* Y2Co2Ga in C2/m, Pb substituting for Ga, 1 in 6: BEEF-vdW (remark: doubtful) M_tot per cell 6.14 μ_B
* Mn5PtNi6 in Pmmm, neutral Ni vacancy (next to 8 Mn and 4 Ni), 24-atom cell: HSE06 M_tot per cell 47.85 μ_B, largest on-site spin moment 4.027 μ_B
* S2 Se1 Zn3 in P3m1, N dopant on a S site (N_S) (site 1 of 2), 25% N: LDA (remark: doubtful: the moment doesn't fit the electron count, so bands are partly filled on this k-mesh) M_tot per cell 0.641 μ_B, largest on-site spin moment 0.618 μ_B
* KYIn2Cl6 in R3, Sr substituting for Y, 1 in 4: r2SCAN M_tot per cell 1 μ_B, largest on-site spin moment 0.351 μ_B
* O6 Ru2 Sr1 in P-31m, Si dopant on an O site (Si_O), 5.56% Si: PBEsol+SOC (remark: doubtful: a missing or small moment may come from starting with too little spin, or none) M_tot per cell 0.027 μ_B, largest on-site spin moment 0.065 μ_B, maximum absolute m_orb over all atomic sites 0.003 μ_B
* CrSbS3 in Pnma, P substituting for S (next to 2 Cr and 1 Sb), 1 in 24: r2SCAN M_tot per cell 23 μ_B, largest on-site spin moment 2.890 μ_B
* Ga3Al5P4As4 in R3m, neutral As vacancy (next to 1 Al and 3 Ga), 48-atom cell: PBEsol (remark: doubtful: the moment doesn't fit the electron count, so bands are partly filled on this k-mesh) M_tot per cell 0.500 μ_B, largest on-site spin moment 0.052 μ_B
* Ag2 Mg1 Se4 Ti1 in I-4, neutral Ti on the Mg site (Ti_Mg), 32-atom cell: LDA (remark: doubtful: the moment doesn't fit the electron count, so bands are partly filled on this k-mesh) M_tot per cell 1.705 μ_B, largest on-site spin moment 0.988 μ_B
* delafossite CuInO2 in R-3m, Bi dopant on a Cu site (Bi_Cu), 1 in 7: r2SCAN M_tot per cell 1.926 μ_B, largest on-site spin moment 0.462 μ_B
* AlH3 in Cmcm, neutral H vacancy (site 4 of 4), 72-atom cell: r2SCAN M_tot per cell 1 μ_B, largest on-site spin moment 0.034 μ_B
* Mg2CeNi9 in R-3m, Co substituting for Ni (site 1 of 3), 1 in 36: PBEsol (remark: doubtful) M_tot per cell 6.005 μ_B
* Ba3 O6 Se1 in R-3, neutral Ba vacancy (V_Ba) (9-fold site), 30-atom cell: PBEsol M_tot per cell 1.996 μ_B, largest on-site spin moment 0.226 μ_B